Simulation summary

When Mo_Si near the interface of monolayer MoS2 capped with amorphous SiO2 (within a-SiO2, 4.2 Å beyond interface 2, first shell of 4 O) is calculated with HSE06+D3(BJ) (remark: one site in one model), the net spin magnetic moment in charge state +1 is 1 Bohr magnetons, the nearest-neighbor distance of the Mo atom, to O, charge state +1 is 1.797 Å, the IAO charge of the Mo atom, charge state +1 is 1.85 e and the highest Hirshfeld atomic spin density, on Mo, q = +1 is 0.76 Bohr magnetons.
When a Si vacancy near the interface of SiO2 on 4H-SiC(1-100) (5.5 Å into the 4H-SiC from interface 1, at a site bonded to 4 C) is calculated with hybrid DFT (HSE06) (remark: one site in one model; the defect moves or rebonds away from this site), the net spin magnetic moment in charge state +2 is 0.00 Bohr magnetons and the shortest C-C distance across the vacancy in charge state +2 is 1.50 Å.
We ran hybrid DFT (HSE06) on an O vacancy near the interface of a Hf0.5Zr0.5O2 and SiO2 bilayer on Si(001), Hf0.5Zr0.5O2 outermost (2.7 Å into the amorphous Hf0.5Zr0.5O2 from interface 2, the first interface of SiO2 with Hf0.5Zr0.5O2, at a site bonded to 1 Hf + 2 Zr) (remark: one site in one model) and found that its net spin magnetic moment in charge state +2 is 0.00 Bohr magnetons and its smallest Zr-Hf spacing across the vacancy for defect charge +2 is 3.19 Å.
When O-vacancy defect near the interface of an amorphous Y2O3 film on amorphous SiO2 (0.7 Å deep in the a-Y2O3 layer measured from interface 1, bonded to 1 Si and 3 Y) is calculated with hybrid DFT (HSE06) (remark: one site in one model), the net spin magnetic moment in charge state +1 is 1 Bohr magnetons, the smallest Si-Y spacing across the vacancy for defect charge +1 is 3.06 Å and the highest Hirshfeld atomic spin density, on Si, q = +1 is 0.43 Bohr magnetons.
When Ni on Si's site near the interface of pseudomorphic Si0.75Ge0.25 on Si(001) (2.1 Å inside the Si0.75Ge0.25 layer from interface no. 1, 4-fold Si coordination) is calculated with hybrid DFT (HSE06) (remark: one site in one model), the net spin magnetic moment in charge state -2 is 2 Bohr magnetons, the nearest-neighbor distance of the Ni atom, to Si, charge state -2 is 2.244 Å, the IAO charge of the Ni atom, charge state -2 is 0.57 e and the highest Hirshfeld atomic spin density, on Ni, q = -2 is 1.03 Bohr magnetons.
We ran HSE06+D3(BJ) on W_Hf near the interface of monolayer WSe2 capped with amorphous HfO2 (within a-HfO2, 2.7 Å beyond interface 1, first shell of 7 O) (remark: one site in one model) and found that its net spin magnetic moment in charge state +1 is 1 Bohr magnetons, its nearest-neighbor distance of the W atom, to O, charge state +1 is 1.875 Å, its IAO charge of the W atom, charge state +1 is 1.84 e and its highest Hirshfeld atomic spin density, on W, q = +1 is 0.78 Bohr magnetons.
We ran hybrid DFT (HSE06) on an adatom of Cl on the Se face of free-standing Janus 2H-WSSe monolayer (remark: such sites, shapes and spins missed their lab check) and found that its spin magnetic moment per supercell, charge state +1 is 0.0 Bohr magnetons, its d_NN(Cl–Se), q = +1 is 2.16 Å, its h_Cl above the outer atomic plane (q = +1) is 1.98 Å, its Q_B(Cl) at q = +1 is -0.27 e, its spin magnetic moment per supercell, charge state 0 is 1 Bohr magnetons and its d_NN(Cl–Se), q = 0 is 2.59 Å.
When one O2 molecule on free-standing monolayer 1H-MoS2 with a vacancy of one Mo and three of its S neighbours (cut from the upper face) (in the upper-side physisorption well) is calculated with HSE06-D3(BJ) on r2SCAN+rVV10 geometries (remark: the defect has reconstructed, with an atom moved to another site; the molecule can also react with the sheet), the magnetic moment from the integrated net spin density is 2 Bohr magnetons and the calculated E_LUMO − E_HOMO at Γ (77 sheet atoms per periodic cell) is 1.41 eV.
When V_Ga near the interface of Al2O3 on Ga-terminated GaAs(001) (9.0 Å into the GaAs from interface 2, the lower cation-terminated (001) face of GaAs against Al2O3, at a site bonded to 4 As) is calculated with hybrid DFT (HSE06) (remark: one site in one model), the net spin magnetic moment in charge state -1 is 2 Bohr magnetons, the shortest As-As distance across the vacancy in charge state -1 is 3.56 Å and the highest Hirshfeld atomic spin density, on As, q = -1 is 0.47 Bohr magnetons.
When extra O atom at an interstitial site near the amorphous Al2O3/amorphous In3GaZn2O8 interface (depth 2.9 Å in a-Al2O3 from interface 2, q = +2: 2 Al and 1 In neighbours, q = -2: 2 Al and 1 Zn neighbours) is calculated with hybrid DFT (HSE06) (remark: one site in one model; its depth differs with its charge), the net spin magnetic moment in charge state -1 is 1 Bohr magnetons, the nearest-neighbor distance of the O atom, to Al, charge state -1 is 1.805 Å, the IAO charge of the O atom, charge state -1 is -0.79 e and the highest Hirshfeld atomic spin density, on O, q = -1 is 0.66 Bohr magnetons.
We ran hybrid DFT (HSE06) on a Si dangling bond (backed by two N and one O) with P in place of the Si near the interface of Si2N2O on Si(001) (3.5 Å into the amorphous Si2N2O from interface 1) (remark: one site in one model) and found that its net spin magnetic moment in charge state 0 is 0.00 Bohr magnetons, its nearest-neighbor distance of the P atom, to O, charge state 0 is 1.616 Å and its IAO charge of the P atom, charge state 0 is 1.10 e.
When an adatom of Ti on free-standing monolayer WS2 (2H) under 2% biaxial compression is calculated with hybrid DFT (HSE06) (remark: the same atoms are lower as another defect; such sites, shapes and spins missed their lab check), the spin magnetic moment per supercell, charge state +2 is 2 Bohr magnetons, the d_NN(Ti–S), q = +2 is 2.42 Å, the h_Ti above the outer atomic plane (q = +2) is 1.58 Å, the Q_B(Ti) at q = +2 is 1.44 e, the spin magnetic moment per supercell, charge state +1 is 3 Bohr magnetons and the d_NN(Ti–S), q = +1 is 2.49 Å.
When an O vacancy with added H near the interface of amorphous Al2O3 on amorphous SiO2 (5.2 Å into the amorphous Al2O3 from interface 1) is calculated with hybrid DFT (HSE06) (remark: one site in one model), the net spin magnetic moment in charge state -1 is 0.00 Bohr magnetons, the nearest-neighbor distance of the H atom, to Al, charge state -1 is 1.773 Å and the IAO charge of the H atom, charge state -1 is -0.27 e.
We ran hybrid DFT (HSE06) on Pb on Te's site in free-standing monolayer 2H-MoTe2 (remark: such sites, shapes and spins missed their lab check) and found that its spin magnetic moment per supercell, charge state +1 is 1 Bohr magnetons, its d_NN(Pb–Mo), q = +1 is 3.09 Å, its Q_B(Pb) at q = +1 is 0.44 e, its spin magnetic moment per supercell, charge state 0 is 2 Bohr magnetons, its d_NN(Pb–Mo), q = 0 is 3.06 Å and its Q_B(Pb) at q = 0 is 0.34 e.
When extra O atom at an interstitial site near the amorphous HfO2/amorphous Al2O3 interface (z = 5.8 Å into a-HfO2 (z = 0 at interface 1), bonding neighbors: q = +2, 3 Hf + 1 O, and q = -2, 4 Hf) is calculated with hybrid DFT (HSE06) (remark: one site in one model), the net spin magnetic moment in charge state +2 is 0.00 Bohr magnetons, the minimum bond length at the O atom (O–O bond), charge state +2 is 1.459 Å and the IAO charge of the O atom, charge state +2 is -0.43 e.
We ran hybrid DFT (HSE06) on a near-interfacial C_i defect in the Al2O3-on-4H-SiC(0001) structure (3.1 Å past interface 1 into amorphous Al2O3 on the 4H-SiC(0001) Si face, bonds to 1 Al and 2 O when charged +2, to 4 Al when charged -4) (remark: one site in one model; the defect moves or rebonds away from this site; its depth differs with its charge) and found that its net spin magnetic moment in charge state -4 is 0.00 Bohr magnetons, its nearest-neighbor distance of the C atom, to Al, charge state -4 is 1.855 Å and its IAO charge of the C atom, charge state -4 is -1.33 e.
When an O vacancy near the interface of HfO2/SiO2 on Si(001) (model 2) (amorphous SiO2 at its second interface with HfO2 (interface 3), 0.1 Å into the SiO2, site with 1 bonds to Hf and 1 to Si) is calculated with hybrid DFT (HSE06) (remark: one site in one model), the net spin magnetic moment in charge state 0 is 0.00 Bohr magnetons and the smallest Si-Hf spacing across the vacancy for defect charge 0 is 3.00 Å.
When extra H atom at an interstitial site near the amorphous La2O3/amorphous SiO2 interface (z = 5.5 Å into a-La2O3 (z = 0 at interface 1), bonding neighbors: q = +2, 1 La + 1 O, and q = -1, 4 La) is calculated with hybrid DFT (HSE06) (remark: one site in one model; its depth differs with its charge), the net spin magnetic moment in charge state -1 is 0.00 Bohr magnetons, the nearest-neighbor distance of the H atom, to La, charge state -1 is 2.425 Å and the IAO charge of the H atom, charge state -1 is -0.29 e.
When O vacancy with added N near the amorphous Al2O3/amorphous InGaZnO4 interface (z = 0.7 Å into amorphous InGaZnO4, with z = 0 at interface 2) is calculated with hybrid DFT (HSE06) (remark: one site in one model; the passivant doesn't stay bonded at the defect; its depth differs with its charge), the net spin magnetic moment in charge state +5 is 0.00 Bohr magnetons, the nearest-neighbor distance of the N atom, to O, charge state +5 is 1.210 Å and the IAO charge of the N atom, charge state +5 is 0.33 e.
We ran hybrid DFT (HSE06) on H_i near the HfO2/GaAs(110) interface (6.2 Å into the GaAs from interface 2, the lower (110) face of GaAs against HfO2, bonded to 1 As + 1 Ga at charge +1, bonded to 1 Ga at charge -1) (remark: one site in one model) and found that its net spin magnetic moment in charge state -1 is 0.00 Bohr magnetons, its nearest-neighbor distance of the H atom, to Ga, charge state -1 is 1.654 Å and its IAO charge of the H atom, charge state -1 is -0.19 e.
When interstitial H near the Al2O3/InP(001) interface, the InP being In-terminated (0.7 Å into the amorphous Al2O3 from interface 2, the lower cation-terminated (001) face of InP against Al2O3, bonded to 1 O at charge +1, bonded to 1 In at charge -1) is calculated with hybrid DFT (HSE06) (remark: one site in one model; its depth differs with its charge), the net spin magnetic moment in charge state +1 is 0.00 Bohr magnetons, the nearest-neighbor distance of the H atom, to O, charge state +1 is 0.970 Å and the IAO charge of the H atom, charge state +1 is 0.40 e.
When a single silicon vacancy near the boundary between SiO2 and (110) Si0.75Ge0.25 epitaxially strained to Si (d_int = 8.7 Å in Si0.75Ge0.25 (interface #1), 1NN shell: 3 Ge, 1 Si) is calculated with hybrid DFT (HSE06) (remark: one site in one model), the net spin magnetic moment in charge state -2 is 0.00 Bohr magnetons and the smallest Si-Ge spacing across the vacancy for defect charge -2 is 2.98 Å.
We ran r2SCAN+rVV10 on one F atom on free-standing monolayer h-BN with a 21.8° tilt boundary of pentagons and heptagons, with B-B bonds (the relaxed defect's two sides differ, and one is called the upper, at the transition state for passing through) (remark: bonds of the sheet break open) and found that its magnetic moment from the integrated net spin density is 1 Bohr magnetons.
When As on Ga's site in free-standing monolayer GaSe is calculated with hybrid DFT (HSE06) (remark: such sites, shapes and spins missed their lab check), the spin magnetic moment per supercell, charge state 0 is 0.0 Bohr magnetons, the d_NN(As–Se), q = 0 is 2.41 Å, the Q_B(As) at q = 0 is 0.08 e, the spin magnetic moment per supercell, charge state -1 is 1 Bohr magnetons, the d_NN(As–Ga), q = -1 is 2.42 Å and the Q_B(As) at q = -1 is 0.00 e.